Compound & Case & Method & Remark & Result \\
\hline
amorphous SiBCN with 8% H (modelled as Si28B24N54C8H10) & reaction B-N + H2O → B-OH + H-N of one molecule with one B-N bond, at one 1.51 Å bond picked as typical, with the attacked B bonded to 2 N and 1 C, and the leaving N to 1 B and 2 Si at angles of 124° and 140° to the bond, at the transition state & r²SCAN+rVV10 & the glass is a bond-switching model & imaginary-mode wavenumber with the rest of the host held rigid 1195 cm^-1; distance between the attacked B and the leaving N 1.88 angstrom; B–O_mol distance at the attacked B 1.54 angstrom; distance between the O of the molecule and the transferred H 1.18 angstrom; N(leaving)–H(transferred) distance 1.33 angstrom \\
fluorosilicate glass (SiOF) with 7% F (modelled as Si36F8O68) & reaction Si-O + HCl → Si-Cl + H-O of one molecule with one Si-O bond, at one 1.6 Å bond picked as typical, with the attacked Si bonded to 3 O and 1 F, and the leaving O to 2 Si at an angle of 136° to the bond, at the transition state & r²SCAN+rVV10 & the glass is a bond-switching model; the highest of 2 saddles & imaginary-mode wavenumber with the rest of the host held rigid 83 cm^-1; distance between the attacked Si and the leaving O 1.75 angstrom; Si–Cl_mol distance at the attacked Si 2.57 angstrom; distance between the Cl of the molecule and the transferred H 1.78 angstrom; O(leaving)–H(transferred) distance 1.06 angstrom \\
amorphous TiO2 & reaction Ti-O + H2O → Ti-OH + H-O of one molecule with one Ti-O bond, at one 1.88 Å bond picked for a low transition state, with the attacked Ti bonded to 5 O, and the leaving O to 3 Ti at angles of 101° and 127° to the bond, at the transition state & r²SCAN+rVV10 & a learned potential made the glass; other bonds change too; the attacked bond doesn't fully break & imaginary-mode wavenumber with the rest of the host held rigid 919 cm^-1; distance between the attacked Ti and the leaving O 2.05 angstrom; Ti–O_mol distance at the attacked Ti 2.15 angstrom; distance between the O of the molecule and the transferred H 1.23 angstrom; O(leaving)–H(transferred) distance 1.20 angstrom \\
amorphous SiO2 of low density & reaction Si-O + HF → Si-F + H-O of one molecule with one Si-O bond, at one 1.63 Å bond picked for a low product, with the attacked Si bonded to 4 O, and the leaving O to 2 Si at an angle of 160° to the bond, at the transition state & r²SCAN+rVV10 & the glass is a bond-switching model & imaginary-mode wavenumber with the rest of the host held rigid 441 cm^-1; distance between the attacked Si and the leaving O 1.83 angstrom; Si–F_mol distance at the attacked Si 1.89 angstrom; distance between the F of the molecule and the transferred H 1.15 angstrom; O(leaving)–H(transferred) distance 1.21 angstrom \\
a-SiOₓ (x = 1.5, Si44O66 model) & reaction Si-Si + HF → Si-F + H-Si of one molecule with one Si-Si bond, at one 2.33 Å bond picked for a low transition state, with the attacked Si bonded to 2 O and 2 Si, and the leaving Si to 2 O and 2 Si at angles of 101°, 111° and 122° to the bond, at the transition state & r²SCAN+rVV10 & the glass is a bond-switching model; the highest of 2 saddles & imaginary-mode wavenumber with the rest of the host held rigid 693 cm^-1; d(Si_attacked–Si_leaving) 2.58 angstrom; Si–F_mol distance at the attacked Si 2.93 angstrom; distance between the F of the molecule and the transferred H 1.43 angstrom; Si(leaving)–H(transferred) distance 1.76 angstrom \\
borophosphosilicate glass with three B and two P to 14 Si (modelled as Si28B6P4O75) & reaction P=O + NH3 → P(NH2)-OH of one molecule with one P=O bond, at one 1.45 Å bond picked as typical, with the attacked P bonded to O at 1.45, O at 1.56, O at 1.57 and O at 1.58 Å, and the double bond's O to 1 P, at the transition state & r²SCAN+rVV10 & the glass is a bond-switching model & imaginary-mode wavenumber with the rest of the host held rigid 1332 cm^-1; distance from the attacked P to the double bond's O 1.54 Å; P–N_mol distance at the attacked P 1.91 angstrom; distance between the N of the molecule and the transferred H 1.32 angstrom; distance from the double bond's O to the transferred H 1.22 Å \\
vitreous Zr2Al2O7 & reaction Al-O + H2O → Al-OH + H-O of one molecule with one Al-O bond, at one 2.08 Å bond picked as typical, with the attacked Al bonded to 5 O, and the leaving O to 2 Al and 2 Zr at angles of 91°, 94° and 109° to the bond, at the transition state & r²SCAN+rVV10 & a learned potential made the glass; other bonds change too & imaginary-mode wavenumber with the rest of the host held rigid 405 cm^-1; distance between the attacked Al and the leaving O 2.71 angstrom; Al–O_mol distance at the attacked Al 2.14 angstrom; distance between the O of the molecule and the transferred H 1.15 angstrom; O(leaving)–H(transferred) distance 1.31 angstrom \\
a-SiCN:H with 39 at.% H (modeled as Si36N22C28H54) & reaction Si-C + H2O → Si-OH + H-C of one molecule with one Si-C bond, at the TS, single site selected for low E_TS, initial d(Si–C) = 1.92 Å, attacked Si bonded to 2 N + 2 C, leaving C to 1 H + 3 Si at θ = 93°, 102°, 146° from this bond & r²SCAN+rVV10 & the glass is a bond-switching model & imaginary-mode wavenumber with the rest of the host held rigid 748 cm^-1; distance between the attacked Si and the leaving C 2.23 angstrom; Si–O_mol distance at the attacked Si 1.94 angstrom; distance between the O of the molecule and the transferred H 1.10 angstrom; C(leaving)–H(transferred) distance 1.50 angstrom \\
bridged organosilica glass (SiCOH) with 25% CH2 and 75% O bridges (simulated as Si32C16O48H32) & reaction Si-C + HCl → Si-Cl + H-C of one molecule with one Si-C bond, at one 1.9 Å bond picked for a low product, with the attacked Si bonded to 1 O and 3 C, and the leaving C to 2 H and 2 Si at angles of 108°, 109° and 117° to the bond, at the transition state & r²SCAN+rVV10 & the glass is a bond-switching model & imaginary-mode wavenumber with the rest of the host held rigid 715 cm^-1; distance between the attacked Si and the leaving C 2.24 angstrom; Si–Cl_mol distance at the attacked Si 2.81 angstrom; distance between the Cl of the molecule and the transferred H 1.64 angstrom; C(leaving)–H(transferred) distance 1.32 angstrom \\
amorphous SiOCN containing 11 atomic percent hydrogen (modeled as Si40O40N18C10H14) & reaction Si-O + H2 → Si-H + H-O of one molecule with one Si-O bond, at one 1.63 Å bond picked as typical, with the attacked Si bonded to 2 O, 1 N and 1 C, and the leaving O to 2 Si at an angle of 126° to the bond, at the transition state & r²SCAN+rVV10 & the glass is a bond-switching model; the attacked bond doesn't fully break & imaginary-mode wavenumber with the rest of the host held rigid 1123 cm^-1; distance between the attacked Si and the leaving O 1.83 angstrom; distance of the molecule's attacking hydrogen atom from the attacked silicon atom 1.67 angstrom; r(attacking H···transferred H) 1.12 angstrom; O(leaving)–H(transferred) distance 1.15 angstrom \\
amorphous MgAl2O4 & reaction Al-O + H2O → Al-OH + H-O of one molecule with one Al-O bond, at one 1.91 Å bond picked as typical, with the attacked Al bonded to 6 O, and the leaving O to 3 Al and 1 Mg at angles of 91°, 95° and 166° to the bond, at the transition state & r²SCAN+rVV10 & a learned potential made the glass; other bonds change too & imaginary-mode wavenumber with the rest of the host held rigid 264 cm^-1; distance between the attacked Al and the leaving O 2.93 angstrom; Al–O_mol distance at the attacked Al 2.02 angstrom; distance between the O of the molecule and the transferred H 0.98 angstrom; O(leaving)–H(transferred) distance 1.65 angstrom \\
Si44N62H26 model of a-SiN:H with 20% hydrogen content & reaction Si-N + CH3OH → Si-OCH3 + H-N of one molecule with one Si-N bond, at one 1.76 Å bond picked as typical, with the attacked Si bonded to 4 N, and the leaving N to 1 H and 2 Si at angles of 103° and 121° to the bond, at the transition state & r²SCAN+rVV10 & the glass is a bond-switching model; the attacked bond doesn't fully break & imaginary-mode wavenumber with the rest of the host held rigid 668 cm^-1; distance between the attacked Si and the leaving N 1.87 angstrom; Si–O_mol distance at the attacked Si 2.23 angstrom; distance between the O of the molecule and the transferred H 1.27 angstrom; N(leaving)–H(transferred) distance 1.17 angstrom \\
Si22C22O33H66 supercell representing low-k OSG (SiCOH) with one terminal methyl per Si & reaction Si-CH3 + HF → Si-F + CH4 of one molecule with one Si-CH3 bond, at one 1.85 Å bond picked for a low product, with the attacked Si bonded to 3 O and 1 C, and the leaving C to 3 H and 1 Si at angles of 110°, 110° and 113° to the bond, at the transition state & r²SCAN+rVV10 & the glass is a bond-switching model & imaginary-mode wavenumber with the rest of the host held rigid 600 cm^-1; distance between the attacked Si and the leaving C 2.10 angstrom; Si–F_mol distance at the attacked Si 2.01 angstrom; distance between the F of the molecule and the transferred H 1.27 angstrom; C(leaving)–H(transferred) distance 1.27 angstrom \\
hydrogenated amorphous silicon carbide (SiC:H) with 42% H (modelled as Si40C44H60) & reaction Si-C + HF → Si-F + H-C of one molecule with one Si-C bond, at one 1.9 Å bond picked for a low transition state, with the attacked Si bonded to 4 C, and the leaving C to 4 Si at angles of 84°, 104° and 136° to the bond, at the transition state & r²SCAN+rVV10 & the glass is a bond-switching model & imaginary-mode wavenumber with the rest of the host held rigid 169 cm^-1; distance between the attacked Si and the leaving C 2.12 angstrom; Si–F_mol distance at the attacked Si 2.20 angstrom; distance between the F of the molecule and the transferred H 1.41 angstrom; C(leaving)–H(transferred) distance 1.20 angstrom \\
vitreous Si2N2O & reaction Si-O + H2 → Si-H + H-O of one molecule with one Si-O bond, at one 1.68 Å bond picked for a low product, with the attacked Si bonded to 3 O and 1 N, and the leaving O to 2 Si at an angle of 89° to the bond, at the transition state & r²SCAN+rVV10 & a learned potential made the glass & imaginary-mode wavenumber with the rest of the host held rigid 1113 cm^-1; distance between the attacked Si and the leaving O 1.94 angstrom; distance of the molecule's attacking hydrogen atom from the attacked silicon atom 1.67 angstrom; r(attacking H···transferred H) 1.11 angstrom; O(leaving)–H(transferred) distance 1.14 angstrom \\
hydrogenated amorphous carbon (a-C:H) with 36% H (modelled as C96H54) & reaction C=C + HF → C(F)-CH of one molecule with one C=C bond, at one 1.35 Å bond picked for a low transition state, with the attacked C bonded to 3 C, and the double bond's other C to 3 C at angles of 109° and 115° to the bond, at the transition state & r²SCAN+rVV10 & the glass is a bond-switching model & imaginary-mode wavenumber with the rest of the host held rigid 122 cm^-1; distance from the attacked C to the double bond's other C 1.48 Å; C–F_mol distance at the attacked C 2.47 angstrom; distance between the F of the molecule and the transferred H 1.94 angstrom; distance from the double bond's other C to the transferred H 1.11 Å \\
vitreous Si3N4 & reaction Si-N + NH3 → Si-NH2 + H-N of one molecule with one Si-N bond, at the transition state for one representative 1.74 Å Si–N bond, attacked Si coordinated by 4 N, leaving N by 3 Si at 109° and 130° to that bond & r²SCAN+rVV10 & a learned potential made the glass; the attacked bond doesn't fully break; a higher saddle may lie on the way & imaginary-mode wavenumber with the rest of the host held rigid 940 cm^-1; distance between the attacked Si and the leaving N 1.92 angstrom; Si–N_mol distance at the attacked Si 1.85 angstrom; distance between the N of the molecule and the transferred H 1.36 angstrom; N(leaving)–H(transferred) distance 1.19 angstrom \\
amorphous Zn2SiO4 & reaction Zn-O + H2O → Zn-OH + H-O of one molecule with one Zn-O bond, at one 1.96 Å bond picked as typical, with the attacked Zn bonded to 4 O, and the leaving O to 1 Si and 2 Zn at angles of 113° and 121° to the bond, at the transition state & r²SCAN+rVV10 & a learned potential made the glass; other bonds change too & imaginary-mode wavenumber with the rest of the host held rigid 330 cm^-1; distance between the attacked Zn and the leaving O 2.00 angstrom; Zn–O_mol distance at the attacked Zn 2.06 angstrom; distance between the O of the molecule and the transferred H 1.12 angstrom; O(leaving)–H(transferred) distance 1.29 angstrom \\
borosilicate glass with four B to 15 Si (modelled as Si30B8O72) & reaction B-O + HF → B-F + H-O of one molecule with one B-O bond, at one 1.36 Å bond picked as typical, with the attacked B bonded to 3 O, and the leaving O to 1 B and 1 Si at an angle of 125° to the bond, at the transition state & r²SCAN+rVV10 & the glass is a bond-switching model; the attacked bond doesn't fully break & imaginary-mode wavenumber with the rest of the host held rigid 907 cm^-1; distance between the attacked B and the leaving O 1.51 angstrom; B–F_mol distance at the attacked B 1.69 angstrom; distance between the F of the molecule and the transferred H 1.18 angstrom; O(leaving)–H(transferred) distance 1.21 angstrom \\
amorphous SiO2 with one OH group per six Si atoms (Si36O75H6 model) & reaction Si-OH + HF → Si-F + H2O of one molecule with one Si-OH bond, at one 1.6 Å bond picked for a low product, with the attacked Si bonded to 4 O, and the leaving O to 1 H and 1 Si at an angle of 118° to the bond, at the transition state & r²SCAN+rVV10 & the glass is a bond-switching model; the highest of 2 saddles & imaginary-mode wavenumber with the rest of the host held rigid 499 cm^-1; distance between the attacked Si and the leaving O 1.73 angstrom; Si–F_mol distance at the attacked Si 2.00 angstrom; distance between the F of the molecule and the transferred H 1.29 angstrom; O(leaving)–H(transferred) distance 1.11 angstrom \\
OSG network (SiCOH) of composition Si30C10O55H30 with a third as many CH3 groups as silicon atoms & reaction Si-CH3 + H2O → Si-OH + CH4 of one molecule with one Si-CH3 bond, at the top of the barrier for cleaving one typical 1.83 Å bond between the attacked Si center with 3 O and 1 C ligands and a leaving C connected to 3 H and 1 Si at 110, 111 and 111 degrees to that bond & r²SCAN+rVV10 & the glass is a bond-switching model & imaginary-mode wavenumber with the rest of the host held rigid 1102 cm^-1; distance between the attacked Si and the leaving C 2.16 angstrom; Si–O_mol distance at the attacked Si 1.85 angstrom; distance between the O of the molecule and the transferred H 1.26 angstrom; C(leaving)–H(transferred) distance 1.35 angstrom \\
vitreous Si4O5N2 & reaction Si-O + HF → Si-F + H-O of one molecule with one Si-O bond, transition state for one representative 1.61 Å bond, attacked Si coordinated to 2 O and 2 N, leaving O coordinated to 2 Si at 167° to that bond & r²SCAN+rVV10 & a learned potential made the glass; other bonds change too; a higher saddle may lie on the way & imaginary-mode wavenumber with the rest of the host held rigid 396 cm^-1; distance between the attacked Si and the leaving O 1.81 angstrom; Si–F_mol distance at the attacked Si 1.67 angstrom; distance between the F of the molecule and the transferred H 3.22 angstrom; O(leaving)–H(transferred) distance 1.62 angstrom \\
a-SiCN:H with 21 at.% H (modeled as Si46N32C26H28) & reaction Si-N + HF → Si-F + H-N of one molecule with one Si-N bond, at one 1.77 Å bond picked for a low transition state, with the attacked Si bonded to 1 H and 3 N, and the leaving N to 3 Si at angles of 113° and 116° to the bond, at the transition state & r²SCAN+rVV10 & the glass is a bond-switching model & imaginary-mode wavenumber with the rest of the host held rigid 110 cm^-1; distance between the attacked Si and the leaving N 1.87 angstrom; Si–F_mol distance at the attacked Si 2.31 angstrom; distance between the F of the molecule and the transferred H 1.51 angstrom; N(leaving)–H(transferred) distance 1.07 angstrom \\
vitreous Al2SiO5 & reaction Al-O + HF → Al-F + H-O of one molecule with one Al-O bond, at one 1.72 Å bond picked for a low transition state, with the attacked Al bonded to 4 O, and the leaving O to 1 Si and 1 Al at an angle of 121° to the bond, at the transition state & r²SCAN+rVV10 & a learned potential made the glass; the attacked bond doesn't fully break & imaginary-mode wavenumber with the rest of the host held rigid 124 cm^-1; distance between the attacked Al and the leaving O 1.79 angstrom; Al–F_mol distance at the attacked Al 2.07 angstrom; distance between the F of the molecule and the transferred H 1.05 angstrom; O(leaving)–H(transferred) distance 1.39 angstrom \\
vitreous AlN & reaction Al-N + NH3 → Al-NH2 + H-N of one molecule with one Al-N bond, at one 1.86 Å bond picked for a low product, with the attacked Al bonded to 4 N, and the leaving N to 4 Al at angles of 94°, 101° and 139° to the bond, at the transition state & r²SCAN+rVV10 & a learned potential made the glass; other bonds change too; the attacked bond doesn't fully break & imaginary-mode wavenumber with the rest of the host held rigid 871 cm^-1; distance between the attacked Al and the leaving N 1.87 angstrom; Al–N_mol distance at the attacked Al 2.40 angstrom; distance between the N of the molecule and the transferred H 1.24 angstrom; N(leaving)–H(transferred) distance 1.36 angstrom \\
vitreous InGaZnO4 & reaction Zn-O + H2O → Zn-OH + H-O of one molecule with one Zn-O bond, at one 1.97 Å bond picked for a low transition state, with the attacked Zn bonded to 4 O, and the leaving O to 2 Zn and 2 In at angles of 84°, 113° and 166° to the bond, at the transition state & r²SCAN+rVV10 & a learned potential made the glass; other bonds change too; the attacked bond doesn't fully break & imaginary-mode wavenumber with the rest of the host held rigid 64 cm^-1; distance between the attacked Zn and the leaving O 2.46 angstrom; Zn–O_mol distance at the attacked Zn 2.22 angstrom; distance between the O of the molecule and the transferred H 1.12 angstrom; O(leaving)–H(transferred) distance 1.34 angstrom \\
amorphous Si52N56H16 (a model of Si-rich SiN:H at 13 at.% H concentration) & reaction Si-N + H2O → Si-OH + H-N of one molecule with one Si-N bond, at the transition state for one representative 1.71 Å Si–N bond, attacked Si coordinated by 4 N, leaving N by 3 Si at 105° and 117° to that bond & r²SCAN+rVV10 & the glass is a bond-switching model; the attacked bond doesn't fully break & imaginary-mode wavenumber with the rest of the host held rigid 1379 cm^-1; distance between the attacked Si and the leaving N 1.82 angstrom; Si–O_mol distance at the attacked Si 1.87 angstrom; distance between the O of the molecule and the transferred H 1.26 angstrom; N(leaving)–H(transferred) distance 1.32 angstrom \\
hydrogenated amorphous silicon (a-Si:H) containing 10% hydrogen (H12Si108 supercell) & reaction Si-H + H2 → Si-H + H2 of one molecule with one Si-H bond, at one 1.5 Å bond picked as typical, with the attacked Si bonded to H at 1.50, Si at 2.38, Si at 2.39 and Si at 2.41 Å, and the leaving H to 1 Si, at the transition state & r²SCAN+rVV10 & a learned potential made the glass; other bonds change too & imaginary-mode wavenumber with the rest of the host held rigid 1278 cm^-1; distance between the attacked Si and the leaving H 1.74 angstrom; distance of the molecule's attacking hydrogen atom from the attacked silicon atom 1.74 angstrom; r(attacking H···transferred H) 1.22 angstrom; H(leaving)–H(transferred) distance 0.94 angstrom \\
amorphous SiOₓ with x = 1.75 (modelled as Si40O70) & reaction Si-Si + HF → Si-F + H-Si of one molecule with one Si-Si bond, at one 2.38 Å bond picked as typical, with the attacked Si bonded to 3 O and 1 Si, and the leaving Si to 3 O and 1 Si at angles of 109°, 110° and 117° to the bond, at the transition state & r²SCAN+rVV10 & the glass is a bond-switching model; other bonds change too & imaginary-mode wavenumber with the rest of the host held rigid 969 cm^-1; d(Si_attacked–Si_leaving) 2.72 angstrom; Si–F_mol distance at the attacked Si 1.99 angstrom; distance between the F of the molecule and the transferred H 1.20 angstrom; Si(leaving)–H(transferred) distance 1.77 angstrom \\
porous organosilicate glass (SiCOH) with two methyl groups to three Si (modelled as Si27C18O45H54) & reaction Si-CH3 + HF → Si-F + CH4 of one molecule with one Si-CH3 bond, at one 1.84 Å bond picked for a low transition state, with the attacked Si bonded to O at 1.62, O at 1.62, O at 1.63 and C at 1.84 Å, and the leaving C to H at 1.09, H at 1.09, H at 1.10 and Si at 1.84 Å at angles of 110°, 111° and 111° to the bond, at the transition state & r²SCAN+rVV10 & the glass is a bond-switching model & imaginary-mode wavenumber with the rest of the host held rigid 572 cm^-1; distance between the attacked Si and the leaving C 2.10 angstrom; Si–F_mol distance at the attacked Si 2.04 angstrom; distance between the F of the molecule and the transferred H 1.28 angstrom; C(leaving)–H(transferred) distance 1.26 angstrom \\
P-doped amorphous SiO2 (PSG) with eight Si atoms for every P atom (simulation cell Si32P4O74) & reaction P=O + NH3 → P(NH2)-OH of one molecule with one P=O bond, at one 1.45 Å bond picked for a low transition state, with the attacked P bonded to 4 O, and the double bond's O to 1 P, at the transition state & r²SCAN+rVV10 & the glass is a bond-switching model & imaginary-mode wavenumber with the rest of the host held rigid 1353 cm^-1; distance from the attacked P to the double bond's O 1.56 Å; P–N_mol distance at the attacked P 1.86 angstrom; distance between the N of the molecule and the transferred H 1.30 angstrom; distance from the double bond's O to the transferred H 1.24 Å \\
vitreous Ta3N5 & reaction Ta-N + H2O → Ta-OH + H-N of one molecule with one Ta-N bond, at one 1.93 Å bond picked for a low transition state and for a low product, with the attacked Ta bonded to 6 N, and the leaving N to 2 Ta at an angle of 145° to the bond, at the transition state & r²SCAN+rVV10 & a learned potential made the glass; other bonds change too; the attacked bond doesn't fully break & imaginary-mode wavenumber with the rest of the host held rigid 760 cm^-1; distance between the attacked Ta and the leaving N 2.02 angstrom; Ta–O_mol distance at the attacked Ta 2.58 angstrom; distance between the O of the molecule and the transferred H 1.14 angstrom; N(leaving)–H(transferred) distance 1.41 angstrom \\